Mg8Pt2Sn (C2/m, monoclinic) / r2SCAN / enthalpy of formation: -0.48 eV atom⁻¹
Sc2Ir5B2P (P4/mbm, tetragonal) / r2SCAN / main component Vzz of the EFG tensor at Sc: 2.86 ×10²¹ V/m² / scandium electric field gradient (EFG) asymmetry parameter: 0.07 / magnitude of the Sc quadrupole coupling constant: 15.2 MHz / highest zero-field quadrupole resonance frequency of the Sc nuclei: 3.26 MHz / main component Vzz of the EFG tensor at B: -0.49 ×10²¹ V/m² / boron electric field gradient (EFG) asymmetry parameter: 0.29
Cs4(O2)6Cl (Im-3, cubic) / r2SCAN / me*: 3.70 m_0
Ag2HgSnTe2S2 (C2, monoclinic) / r2SCAN+rVV10 / Ag 4d PDOS per atom integrated over occupied states: 9.8 / mean energy of the filled silver 4d states measured from the valence band edge: -3.64 eV / Hg 5d PDOS per atom integrated over occupied states: 10 / mean energy of the filled mercury 5d states measured from the valence band edge: -6.97 eV / Sn 5s PDOS per atom integrated over occupied states: 1.3 / mean energy of the filled tin 5s states measured from the valence band edge: -8.46 eV
CuZn7 (P-6m2) / r2SCAN / Cu 3d PDOS at EF (states/eV/Cu atom): 0.040 / Zn 3d PDOS at EF (states/eV/Zn atom): 0.003
Sr2ZnHfSe5 (Cmc21, orthorhombic) / r2SCAN+rVV10 / incompressibility: 48 GPa
Ag3Zn (P4/mmm, tetragonal) / r2SCAN / real part of the dielectric function at 633 nm: -21 / imaginary relative permittivity (2nk) at 633 nm: 3.2
BaSn2O3 (C2/m, monoclinic) / r2SCAN+rVV10 shifted to the HSE06 gap / calculated offset of the absorption onset above the band gap: 0.92 eV / direct absorption onset at α = 10 μm⁻¹: 2.39 eV / coefficient of direct absorption for 589 nm light: 1.8 per μm / ideal solar cell efficiency for a 0.5 μm thick absorber with direct absorption only: 12.5 %
Hf2FeCu3Al2 (P3m1, trigonal) / r2SCAN / modulus of rigidity: 76.9 GPa / Young's modulus: 195 GPa / Poisson ratio (ν): 0.27 / density: 9.10 g cm⁻³ / B: 141 GPa / universal anisotropy factor AU: 0.01
Co5(TeO3)4Br2 (C2/c, monoclinic) / r2SCAN+U+rVV10 / main component Vzz of the EFG tensor at Br: -11.2 ×10²¹ V/m² / bromine electric field gradient (EFG) asymmetry parameter: 0.71 / magnitude of the Br quadrupole coupling constant: 83.6 MHz / highest zero-field quadrupole resonance frequency of the Br nuclei: 45.2 MHz
MnAu6In2 (P42/mnm, tetragonal) / r2SCAN / Mn 3d PDOS per atom integrated over occupied states: 5.5 / occupied Mn 3d band center relative to the Fermi level: -3.66 eV / Au 5d PDOS per atom integrated over occupied states: 9.7 / occupied Au 5d band center relative to the Fermi level: -4.87 eV / In 5s PDOS per atom integrated over occupied states: 1.3 / occupied In 5s band center relative to the Fermi level: -6.52 eV
K3ErSc2Te6 (C2/m, monoclinic) / r2SCAN+rVV10 / shortest Sc–Te distance: 2.96 angstrom / shortest Er–Te distance: 3.04 angstrom / shortest K–Te distance: 3.42 angstrom
CaZnSiO4 (Cmcm) / r2SCAN / single-crystal elastic constant C44: 22.4 GPa / single-crystal elastic constant C55: 52.2 GPa / single-crystal elastic constant C66: 29.0 GPa
Zr6CuSb2 (P-62m, hexagonal) / r2SCAN / worst-axis ρ0λ: 46.4 ×10⁻¹⁶ Ω m²
Cs3Rb3Zn2O5 (Cm, monoclinic) / r2SCAN / energy above the convex hull: 14 meV per atom / cohesion energy: 3.01 eV atom⁻¹ / density: 4.64 g cm⁻³
RaAg2GeSe4 (I222, orthorhombic) / r2SCAN+SOC / valence-band spin-splitting energy: 0.00 meV / spin-orbit-induced spin splitting in the conduction band: 1 meV / spin-splitting parameter α of the conduction band: 0.05 eV Å